DFT results

compound & space group & method & result \\
\hline
Al6 Cu5 Rh1 & Cmmm & r²SCAN & rhodium 4d density of states at the Fermi energy per eV per rhodium atom 0.19; copper 3d density of states at the Fermi energy per eV per copper atom 0.049; aluminum 3p density of states at the Fermi energy per eV per aluminum atom 0.16 \\
Li3V5O10 & P-1 & HSE & theoretical band gap 2.35 eV \\